Calculated properties

At the DFT-HSE06 level, As1 Au1 Na2 (space group Cmcm, orthorhombic) shows a calculated band gap of 0.80 eV. At the DFT-PBE level, Au1 Ca1 Ge1 Pt2 (space group P4/nmm, tetragonal) shows a density of 11.89 g/cm³, an energy above competing phases of 46 meV/atom, a cohesive energy of 4.60 eV/atom and a states at Fermi level of 0.46 per eV per atom. At the r2SCAN+U+rVV10 level, Cl6 Li1 Mn1 Ru1 (space group P312, trigonal) shows an energy of formation of -1.30 eV/atom. According to DFT-PBE, Nb3 Sn2 Ti3 (space group C2221, orthorhombic) has a density of 7.44 g/cm³, an energy above competing phases of -2 meV/atom, a cohesive energy of 5.63 eV/atom and a states at Fermi level of 1.46 per eV per atom. According to DFT-r2SCAN, O6 Sc1 Ti3 (space group R3, rhombohedral) (remark: the magnetic order is undecided) has a largest atomic moment of 0.78 μB, a magnetisation of 0.32 T, a size of the spin polarisation at Fermi level of 98 % and a lead of parallel spins over the best other order of 3 meV per magnetic atom. According to DFT-PBE, CaSc4Si3 (space group Cmcm) has a net moment of 0.00 μB/atom. According to DFT-r2SCAN, Fe1 Ga6 Mo1 (space group P41212, tetragonal) has a largest atomic moment of 1.84 μB, a magnetisation of 0.00 T and a lead of parallel spins over the best other order of -11 meV per magnetic atom. According to DFT-r2SCAN, O6 Pb1 Zr2 (space group P21/c, monoclinic) has a density of 7.08 g/cm³ and a cohesive energy of 6.24 eV/atom. At the DFT-r2SCAN level, Ca2MnSbO6 (space group P21/c) shows a volume of 11.6 Å³/atom. At the r2SCAN+U level, Nd2 Ni1 O6 Ru1 (space group P21/c, monoclinic) shows a volume of 12.1 Å³/atom. At the DFT-r2SCAN level, perovskite CeFeO3 shows a largest atomic moment of 3.65 μB and a magnetisation of 0.00 T. At the DFT-HSE06 level, K1 Na1 Rb2 S4 (space group C2, monoclinic) shows a calculated band gap of 3.08 eV. At the r2SCAN+U level, Br6 K2 Mn1 V1 (space group P21/c, monoclinic) shows a density of 3.82 g/cm³ and an energy above competing phases of 29 meV/atom. At the DFT-HSE06 level, Lu2O2(SO3) (space group Cc) shows a calculated band gap of 5.44 eV. At the DFT-PBE level, Li3HS (space group P63/mmc) shows a shear modulus of 28 GPa and a Young's modulus of 66 GPa. According to r2SCAN+D4, Cu1 O5 Si2 (space group Ama2, orthorhombic) (remark: the magnetic order is undecided) has a largest atomic moment of 0.70 μB, a magnetisation of 0.10 T and a lead of parallel spins over the best other order of 0.0 meV per magnetic atom.